crystal & symmetry & case & method & calculated bandgap energy [eV] \\
\hline
hexagonal ordered Hf0.5Zr0.5(11-20) surface & P-6m2, no. 187 & thickness t = 7.9 Å & PBEsol & 0.00 \\